DFT results

hexagonal Lu5NiPb3 (P6_3/mcm) (r2SCAN structure) was studied in PBEsol + Boltzmann transport with a constant mean free path (remark: the same calculation in r2SCAN missed its lab check), where its apparent Hall density at T = 295 K based on the magnitude of the average R_H equals 1.20 ×10²² cm⁻³ and its Hall mobility per nm of mean free path at 295 K equals 2.34 cm2/V·s.
Within r²SCAN + Boltzmann transport with a constant mean free path, monoclinic YNi2B2 (C2/c) (r2SCAN structure, axes b < c < a) (remark: this method missed its lab check; the bands' parts of the mean Hall coefficient nearly cancel, so unequal scattering could change even its sign; so anisotropic that a polycrystal's value can lie far from the mean) is found to have an apparent Hall density at T = 295 K based on the magnitude of the average R_H of 11.7 ×10²² cm⁻³ and a Hall mobility per nm of mean free path at 295 K of 0.338 cm2/V·s.
Nb4CuSi (P4/mcc) (r2SCAN structure) was studied in HSE06 + Boltzmann transport with a constant mean free path (remark: the same calculation in r2SCAN missed its lab check; the mean Hall coefficient's sign depends on the scattering that is assumed; so anisotropic that a polycrystal's value can lie far from the mean), where its apparent Hall density at T = 295 K based on the magnitude of the average R_H equals 13.7 ×10²² cm⁻³ and its Hall mobility per nm of mean free path at 295 K equals 0.324 cm2/V·s.
Within r²SCAN + Boltzmann transport with a constant mean free path, Ca2Pd2Cd (Immm) (r2SCAN structure, axes a < b < c) (remark: this method missed its lab check; the bands' parts of the mean Hall coefficient nearly cancel, so unequal scattering could change even its sign) is found to have an apparent Hall density at T = 295 K based on the magnitude of the average R_H of 17.6 ×10²² cm⁻³ and a Hall mobility per nm of mean free path at 295 K of 0.252 cm2/V·s.
Within PBEsol + Boltzmann transport with a constant mean free path, tetragonal Li4RhH4 (I4/m) (r2SCAN structure) (remark: the same calculation in r2SCAN missed its lab check) is found to have an apparent Hall density at T = 295 K based on the magnitude of the average R_H of 2.12 ×10²² cm⁻³ and a Hall mobility per nm of mean free path at 295 K of 1.49 cm2/V·s.
Within LAK + Boltzmann transport with a constant mean free path, TiSb2 (I4/mcm) (r2SCAN structure) (remark: the same calculation in r2SCAN missed its lab check) is found to have an apparent Hall density at T = 295 K based on the magnitude of the average R_H of 0.165 ×10²² cm⁻³ and a Hall mobility per nm of mean free path at 295 K of 5.32 cm2/V·s.
RbHg2 (Imma) (r2SCAN structure, axes a < b < c) was studied in r²SCAN + Boltzmann transport with a constant mean free path (remark: this method missed its lab check; the bands' parts of the mean Hall coefficient nearly cancel, so unequal scattering could change even its sign), where its apparent Hall density at T = 295 K based on the magnitude of the average R_H equals 2.09 ×10²² cm⁻³ and its Hall mobility per nm of mean free path at 295 K equals 1.36 cm2/V·s.
Within PBEsol + Boltzmann transport with a constant mean free path, cubic La3GaBr3 (Pm-3m) (r2SCAN structure) (remark: the same calculation in r2SCAN missed its lab check; without dispersion, so weakly bound layers or chains may lie too far apart) is found to have an apparent Hall density at T = 295 K based on the magnitude of the average R_H of 0.897 ×10²² cm⁻³ and a Hall mobility per nm of mean free path at 295 K of 1.45 cm2/V·s.
CuSe2 (Pa-3) (r2SCAN structure) was studied in r²SCAN + Boltzmann transport with a constant mean free path (remark: this method missed its lab check), where its apparent Hall density at T = 295 K based on the magnitude of the average R_H equals 3.08 ×10²² cm⁻³ and its Hall mobility per nm of mean free path at 295 K equals 1.33 cm2/V·s.
Ti2InN MAX phase (r2SCAN structure) was studied in HSE06 + Boltzmann transport with a constant mean free path (remark: the same calculation in r2SCAN missed its lab check), where its apparent Hall density at T = 295 K based on the magnitude of the average R_H equals 1.67 ×10²² cm⁻³ and its Hall mobility per nm of mean free path at 295 K equals 2.21 cm2/V·s.
orthorhombic SrPdIn4 (Cmcm) (r2SCAN structure, axes a < c < b) was studied in r²SCAN + SOC + Boltzmann transport with a constant mean free path (remark: the same calculation in r2SCAN missed its lab check), where its apparent Hall density at T = 295 K based on the magnitude of the average R_H equals 5.81 ×10²² cm⁻³ and its Hall mobility per nm of mean free path at 295 K equals 0.619 cm2/V·s.
Within LAK + Boltzmann transport with a constant mean free path, orthorhombic W2NiB2 (Immm) (r2SCAN structure, axes a < b < c) (remark: the same calculation in r2SCAN missed its lab check) is found to have an apparent Hall density at T = 295 K based on the magnitude of the average R_H of 2.78 ×10²² cm⁻³ and a Hall mobility per nm of mean free path at 295 K of 1.25 cm2/V·s.